Computed values

Formula  Symmetry  System  Functional  Remark  Result
Ti5P3  P63/mcm, No. 193  neutral missing Ti atom (8-fold site), supercell size: 32 atoms  optB86b-vdW  -  density of states within about 0.4 eV of the Fermi energy 0.873 states/eV per atom
Ta2Nb2VN5  P-6m2, No. 187  neutral native N interstitial, supercell size: 40 atoms  PBEsol  -  density of states within about 0.4 eV of the Fermi energy 0.177 states/eV per atom
Zr6N5  C2/m  C substituting for N (site 1 of 3), 1 in 15  PBEsol  -  density of states within about 0.4 eV of the Fermi energy 0.335 states/eV per atom
CrCu7  Fm-3m, No. 225  neutral missing Cr atom, Cu-rich limit, 32-atom supercell  r2SCAN+rVV10  -  formation energy 1.42 eV
Ti8C4O3  C2/m  Ge substituting for C (site 3 of 3), 1 in 8  r2SCAN+SOC  -  density of states within about 0.4 eV of the Fermi energy 0.433 states/eV per atom
CoPt2O6  -  (10-10)-cut slab, around 13 Å in thickness, indices relative to the ordered structure's axes, outermost O exchanged for S  PBEsol  -  theoretical energy gap 0.00 eV
ordered Cd0.8Hg0.2S0.4Se0.6(11-20)  R3m, No. 160  t_film = 8.5 Å  HSE06  -  electron affinity 4.17 eV
Lu5ScIrO12  P1  -  MACE-MPA-0+D3(BJ) (machine-learned potential)  -  transverse wave speed cT in a polycrystalline solid 2.719 km s⁻¹; Debye temperature from elastic constants 391.1 K
HfTa3C2As2  P3m1, No. 156  neutral missing C atom (next to 6 Ta), supercell size: 32 atoms  rev-vdW-DF2  -  density of states within about 0.4 eV of the Fermi energy 0.327 states/eV per atom
ordered Hg0.5Zn0.5S(11-20)  R3m, No. 160  t_film = 5.9 Å  PBEsol  -  electron affinity 4.29 eV
CdSn2Te3  I4/mmm  neutral Cd vacancy, 30-atom cell, from the pure elements  PBEsol  -  formation energy 0.56 eV
NiAs-type NiPo(10-10)  -  t_film = 10.8 Å  HSE06  -  density of states within about 0.2 eV of the Fermi energy 0.407 states/eV per atom
Ti2AlC MAX phase  -  substitutional Rh impurity at the Ti site, on 1 of 16 sublattice sites  vdW-DF3-opt1  -  density of states within about 0.4 eV of the Fermi energy 0.482 states/eV per atom
HfPdIn  P31m, No. 157  substitutional Pb impurity at the In site, on 1 of 9 sublattice sites  LDA  -  density of states within about 0.4 eV of the Fermi energy 0.505 states/eV per atom
VNiGe(001)  P21/m, No. 11  t_film = 13.4 Å  r2SCAN  -  γ_surf 2.59 J/m²
Y2Cu2Ga(010)  C2/c, No. 15  t_film = 8.1 Å  HSE06  -  theoretical energy gap 0.00 eV
CuIn  P4/mmm  -  AM05  -  theoretical energy gap 0.00 eV
LuMnRuSi2  I-4m2, No. 119  -  PET-OMat-S (machine-learned potential)  -  B0 145 GPa
MgZn2S3  Imm2  (010) surface, 5.8 Å film  LDA  -  VBM depth below vacuum 6.64 eV
La5NiTe2(010)  Pbam, No. 55  t_film = 18.8 Å  HSEsol  -  workfunction 2.83 eV
CrFeNi6  P4/mmm, No. 123  -  SCAN+rVV10  -  density of states within about 0.4 eV of the Fermi energy 0.838 states/eV per atom; spin polarization near the Fermi level 13.37 %; highest spin magnetic moment among all atomic sites 3.173 Bohr magnetons
ZrNbW2N4(11-20)  P-6m2, No. 187  t_film = 4.4 Å  HSE06  -  workfunction 3.80 eV
Mg2Cu  Fddd, No. 70  neutral Cu-on-Mg antisite defect (site 2 of 2), Cu-rich limit, 36-atom supercell  PBEsol  -  formation energy 0.33 eV
BaCaSn  Pnma, No. 62  -  r2SCAN  -  volume 38.1 Å³/atom
TaRuAu  I4mm, No. 107  -  TPSS  -  theoretical ε(lowest unoccupied) − ε(highest occupied) 0.000 eV
RbK5P2  P3m1  (11-20) surface, 14.1 Å film  r2SCAN+D3(BJ)-ATM  -  VBM depth below vacuum 2.16 eV
Ce2Ru2Al  Cmce, No. 64  -  SG4  -  density of states within about 0.2 eV of the Fermi energy 1.553 states/eV per atom
thortveitite-type Sc2Ge2O7  C2/m, No. 12  substitutional Sn impurity at the Ge site, on 1 of 6 sublattice sites  MS-B86bl  doubtful: it includes the strain energy of another functional's geometry  energy of substitution 1.26 eV
Ta2AlC MAX phase(10-10)  P63/mmc, No. 194  t_film = 13.3 Å  HSEsol+SOC  -  workfunction 4.29 eV
Cs2OsO2F4(010)  C2/m, No. 12  t_film = 9.5 Å  HSE06  -  VBM depth below vacuum 6.19 eV
W4Mo3C7  P-6m2, No. 187  -  LDA  doubtful: it includes the strain energy of another functional's geometry  formation energy per atom -0.23 eV atom⁻¹
Co2Ni3Cu2Al7  Amm2  -  PET-OMat-S (machine-learned potential)  -  volume 12.2 Å³/atom